Calculated properties

With DFT (PBEsol), we obtain for the (101̄0) SnPdLa surface [P6̄2m, hexagonal] (6.6 Å thin film) a surface energy of 1.22 J/m².

Calculations on ordered Mg₀.₅Hg₀.₅S [Pna2₁, orthorhombic] with r2SCAN meta-GGA yield a hole mass (harmonic mean over directions) of 0.615 m_e.

Calculations on AgNbHf₂ [P4/mmm, tetragonal] with r²SCAN+D3(BJ)-ATM+SOC yield a density of states within about 0.4 eV of the Fermi level of 0.975 states/eV per atom.

Calculations on substitutional bismuth on the germanium site (BiGe) in SnSrGeO₅ [C2/c, monoclinic] (substitution level 1/4) with r2SCAN meta-GGA yield a substitution energy of 4.17 eV.

Calculations on Sc6TeS4 [C2/m] with PET-OMat-S (machine-learned potential) yield an elastic Debye temperature of 393.9 K.

With HSE06 hybrid DFT, we obtain for substitutional magnesium on the zinc site (MgZn) in zinc silicate phase II (substitution level 1/8) a substitution energy of -2.63 eV.

With optB88-vdW, we obtain for substitutional bromine on the tellurium site (BrTe) in AuCo₂Te₄ [I4₁/amd, tetragonal] (substitution level 1/16) a density of states within about 0.4 eV of the Fermi level of 0.452 states/eV per atom.

Calculations on substitutional platinum on the palladium site (PtPd) in Zn₂PdBa [Cmcm, orthorhombic] (substitution level 1/8) with r2SCAN meta-GGA yield a substitution energy of -0.50 eV.

Calculations on the (0001) Ir₃Ta surface [R3̄m, rhombohedral] (17.8 Å thin film) with r²SCAN+SOC yield a work function of 5.43 eV.

With r2SCAN meta-GGA, we obtain for substitutional cadmium on the bismuth site (CdBi) in eulytine (bismuth orthosilicate) (substitution level 1/8) a net spin moment of the cell of 1 μB and a largest spin moment on one atom of 0.067 μB.

Calculations on substitutional iron on the rhodium site (FeRh) in Ag₃RhCa₄ [R3̄m, rhombohedral] (substitution level 1/4) with DFT (PBEsol) yield a density of states within about 0.4 eV of the Fermi level of 0.641 states/eV per atom, a spin polarisation near the Fermi level of -17.96 % and a largest spin moment on one atom of 2.715 μB.

Calculations on the (112̄0) CoFe₂Mn surface [P6̄m2, hexagonal] (7.3 Å thin film) with DFT (PBEsol) (remark: doubtful) yield a net moment of 1.07 μB per atom.